First-principles data

DFT-r2SCAN predicts that CuBe (No. 221) (pure shear stress on the (110) plane in the [1$\bar{1}$1] direction) (remark: the structure may change to another form before the highest stress) has a shortest Cu–Cu bond length at peak stress among bonds present in the unstrained crystal of 2.45 angstrom, a longest Cu–Cu bond length at peak stress (bonds as defined in the unstrained crystal) of 3.19 angstrom, a shortest Be–Be bond length at peak stress among bonds present in the unstrained crystal of 2.45 angstrom, a longest Be–Be bond length at peak stress (bonds as defined in the unstrained crystal) of 3.19 angstrom, a d$_{min}$(Cu–Be) at peak stress (neighbor pairs of the unstrained lattice) of 2.33 angstrom and a maximum Cu–Be bond length at peak stress (bonds as defined in the unstrained crystal) of 2.42 angstrom.